LDA predicts that Ti₂AgCu (P4mm) (+3.38% shear deformation between [001] and [100]) has a mean density of states in a window of roughly ±0.2 eV centred on EF of 0.562 states/eV per atom, a ⟨vF⟩ of 3.853 10⁵ m/s, a strain energy per atom of 5.150 meV/atom and a shear stress component of 3.279 GPa.